Computed values

amorphous SiO₂ with 4.1 OH/nm², reaction OH* + toluidine → C7H8N* + H2O (toluidine = p-toluidine), 1.45 nm² cell by ωB97M-V//r²SCAN+rVV10 with a CCSD(T) cluster correction (remark: r2SCAN+rVV10 missed its lab check on barriers; one patch of a glass that a learned potential made; the slab has a lower form) -> transition-state energy (relative to the separated reactants) 0.70 eV